Computed values

* Mg6La3Zn3AsP8 in P321, well-separated dopants: GGA-PBEsol (remark: doubtful: the cell, or its vacuum, may be too small for this result) pair interaction energy E_int (negative values indicate attraction) -0.005 eV
* In2Ta2CO7 in P1, far pair: r2SCAN meta-GGA (remark: doubtful: the reference from which the result counts may be unsound) pair interaction energy E_int (negative values indicate attraction) -0.532 eV
* Si15Cl in Cm, intermediate defect pair: WC (remark: doubtful: it includes the strain energy of another functional's geometry) pair interaction energy E_int (negative values indicate attraction) -2.227 eV
* Pb4Sn4Se2SbTe5 in Cm, two dopants in close proximity: CHGNet 0.3.0 (machine-learned potential) pair interaction energy E_int (negative values indicate attraction) -0.060 eV
* Zr2Co12GaSi6 in Pm, close pair: GFN1-xTB (tight binding) (remark: doubtful: it includes the strain energy of another functional's geometry) pair interaction energy E_int (negative values indicate attraction) 0.655 eV
* Rh4LiSn7 in C2/m, two dopants in close proximity: r2SCAN meta-GGA (remark: doubtful) pair interaction energy E_int (negative values indicate attraction) 0.213 eV
* Cd4AlZn7S12 in Cm, two dopants in close proximity: GGA-PBEsol (remark: doubtful: the reference from which the result counts may be unsound) pair interaction energy E_int (negative values indicate attraction) 0.207 eV
* Mg2FeCu7In2 in P21, middle pair: PET-OMat-S (machine-learned potential) pair interaction energy E_int (negative values indicate attraction) -0.025 eV